Calculated properties

crystal, space group, theory, shear modulus (Hill average) [GPa], Young's modulus (Hill average) [GPa], elastic constant C11 [GPa], elastic constant C12 [GPa], elastic constant C13 [GPa], elastic constant C33 [GPa]
MgCdSn2O6, R3, SevenNet-l3i5+D3(BJ) (machine-learned potential), 58.22, 153.3, 262.1, 128.9, 82.26, 181.6